First-principles data

PBEsol run on Ba3Pd2Ge4 [C2/m], (110) face, 11.9 Å film finished: surface energy per unit area = 0.8 J/m^2